Computed values

compound & symmetry & system & method & remark & result \\
\hline
MoS2 & - & sheet, +0.8% biaxial strain in its plane & PBE & - & energy relative to the unstrained cell 1.983 meV/atom; mean in-plane stress, positive in tension 1.329 N/m \\
GaAlSb$_{2}$ & Cm, No. 8 & under +2.25% shear between [100] and [010] & PET-MAD-S 1.6 (machine-learned potential) & - & energy relative to the unstrained cell 0.937 meV/atom; shear stress 0.468 GPa \\
epsilon-FeSi-type NiSi & - & uniaxially strained by +1.5% along [110] & SevenNet-0 (machine-learned potential) & - & energy relative to the unstrained cell 0.568 meV/atom; uniaxial stress, positive in tension 1.029 GPa \\
MoW3 & Fm-3m & -2% biaxial strain in the (001) plane & optB88-vdW & - & energy relative to the unstrained cell 23.20 meV/atom; mean in-plane stress, positive in tension -11.96 GPa \\
MnCoNi$_{2}$ & Pmmm, No. 47 & uniaxially strained by -0.8% along [100] & PET-OMat-S (machine-learned potential) & - & energy relative to the unstrained cell 0.368 meV/atom; uniaxial stress, positive in tension -1.321 GPa \\
Sr2AsH & P4/mmm & -2% biaxial strain in the (001) plane & PET-OMAD-S (machine-learned potential) & - & energy relative to the unstrained cell 6.854 meV/atom; mean in-plane stress, positive in tension -2.212 GPa \\
Te & Pm-3m & +2% biaxial strain in the (001) plane, other dimensions held & rSCAN & doubtful & energy relative to the unstrained cell 9.341 meV/atom \\
ZnB2CSi & Pmn21 & +2.4% uniaxial strain along [100], other dimensions held & CHGNet 0.3.0 (machine-learned potential) & - & energy relative to the unstrained cell 4.540 meV/atom; uniaxial stress, positive in tension 5.039 GPa \\
Ta2VN3 & P-6 & -1.5% biaxial strain in the (0001) plane & LAK & - & energy relative to the unstrained cell 10.21 meV/atom; mean in-plane stress, positive in tension -10.34 GPa \\
tetragonal PbTiO$_{3}$ & - & uniaxially strained by +3.6% along [001] & PBEsol & doubtful: it relaxed to a cell whose proportions differ from the given one's by over 8% & energy relative to the unstrained cell 0.511 meV/atom; uniaxial stress, positive in tension 0.378 GPa \\
Sn2GeSiO8 & Cmmm & +0.75% uniaxial strain along [010] & rigid-ion Morse (force field) & - & energy relative to the unstrained cell 0.854 meV/atom; uniaxial stress, positive in tension 3.485 GPa \\
2H-SiC & - & (0001) biaxial strain, ε = +1% & PBE & - & energy relative to the unstrained cell 3.582 meV/atom; mean in-plane stress, positive in tension 5.609 GPa \\
HfZrNbN$_{3}$ & P3m1, No. 156 & uniaxially strained by +3% along [0001] & PBEsol & doubtful & energy relative to the unstrained cell 10.25 meV/atom \\
KNiP$_{3}$O$_{9}$ & R3, No. 146 & +1.5% biaxial strain parallel to (11$\bar{2}$0), zero out-of-plane strain & CHGNet 0.3.0 (machine-learned potential) & - & energy relative to the unstrained cell 1.199 meV/atom; mean in-plane stress, positive in tension 0.867 GPa \\
YSc3In2N6 & Cm & -0.75% uniaxial strain along [100] & PBE & - & energy relative to the unstrained cell 0.498 meV/atom; uniaxial stress, positive in tension -1.586 GPa \\
Ge & P43212 & +1.5% uniaxial strain along [110], other dimensions held & MACE-MPA-0 (machine-learned potential) & - & energy relative to the unstrained cell 1.776 meV/atom; uniaxial stress, positive in tension 1.725 GPa \\
Ca$_{4}$Mg$_{7}$Zn & Amm2, No. 38 & (001) biaxial strain, ε = +1% & PBEsol & doubtful & energy relative to the unstrained cell 0.931 meV/atom \\
Ba$_{2}$SnTiO$_{6}$ & P4/mmm, No. 123 & (110) biaxial strain, ε = -0.5% & PET-OMat-S (machine-learned potential) & - & energy relative to the unstrained cell 0.684 meV/atom; mean in-plane stress, positive in tension -1.591 GPa \\
Mg$_{2}$ZnCl$_{6}$ & C2/m, No. 12 & +2% biaxial strain parallel to (100), zero out-of-plane strain & PBE+D3(BJ) & - & energy relative to the unstrained cell 2.358 meV/atom; mean in-plane stress, positive in tension 1.022 GPa \\
HfZr$_{2}$NbO$_{8}$ & Pmm2, No. 25 & (001) biaxial strain, ε = +1% & MACE-MPA-0 (machine-learned potential) & - & energy relative to the unstrained cell 3.784 meV/atom; mean in-plane stress, positive in tension 5.250 GPa \\
Zr$_{2}$SSe$_{2}$Te & - & 2D slab, in-plane ε$_{xx}$ = ε$_{yy}$ = +1% & PBEsol & - & energy relative to the unstrained cell 1.515 meV/atom; mean in-plane stress, positive in tension 0.668 N/m \\
CsO3Cl & R3m & +0.75% biaxial strain in the (11-20) plane & PBE & - & energy relative to the unstrained cell -0.047 meV/atom; mean in-plane stress, positive in tension 0.144 GPa \\
TaWCo$_{6}$ & P$\bar{6}$m2, No. 187 & -3.6% biaxial strain parallel to (11$\bar{2}$0), zero out-of-plane strain & EAM (force field) & - & energy relative to the unstrained cell 48.25 meV/atom; mean in-plane stress, positive in tension -20.14 GPa \\
Mg$_{2}$Pd$_{3}$O$_{8}$ & P6$_{3}$mc, No. 186 & under +3.38% shear between [1$\bar{1}$00] and [0001] & PET-OMAD-S (machine-learned potential) & - & energy relative to the unstrained cell 1.640 meV/atom; shear stress 1.422 GPa \\